Computed values

According to DD-RSH-CAM, Ta on Zn's site in zinc-blende ZnSe (space group F-43m) has a r$_{min}$(Ta–Se), charge state q = +3 of 2.40 Å, an off-center displacement of Ta (charge state +3) of 0.06 Å, a r$_{min}$(Ta–Se), charge state q = +2 of 2.45 Å, an off-center displacement of Ta (charge state +2) of 0.05 Å, a r$_{min}$(Ta–Se), charge state q = +1 of 2.52 Å and an off-center displacement of Ta (charge state +1) of 0.04 Å.
According to DD-RSH-CAM, Ta on Ge's site in cristobalite-like GeSe2 (space group I-42d) has a r$_{min}$(Ta–Se), charge state q = +1 of 2.40 Å, an off-center displacement of Ta (charge state +1) of 0.02 Å, a r$_{min}$(Ta–Se), charge state q = 0 of 2.42 Å, an off-center displacement of Ta (charge state 0) of 0.01 Å, a r$_{min}$(Ta–Se), charge state q = -2 of 2.45 Å and an off-center displacement of Ta (charge state -2) of 0.40 Å.
According to hybrid DFT (HSE06), tantalum replacing arsenic in As$_{2}$Se$_{3}$ (arsenic(III) selenide) (space group C2/m, No. 12) (4i Wyckoff site, 6 Se neighbours, mean distance 2.68 Å) (remark: this charge state isn't settled) has a r$_{min}$(Ta–Se), charge state q = +2 of 2.42 Å, an off-center displacement of Ta (charge state +2) of 0.02 Å, a r$_{min}$(Ta–As), charge state q = -2 of 2.57 Å and an off-center displacement of Ta (charge state -2) of 0.60 Å.